According to LDA, Hf3TiAlSi3 [Pm] has a heat of formation of -0.8 eV atom⁻¹.